Calculated properties

[B3LYP-D4/C-PCM with no outer waters] aqueous species Al(CHO2)(H2O)5²⁺, octahedral, singlet, ligand bound by 1 carboxyl O; ligand, in any protonation state: formate: r(Al–O_carboxyl) = 1.855 Å, distance from Al to the nearest coordinated water oxygen = 1.892 Å, length of the longest aluminum–water bond = 1.934 Å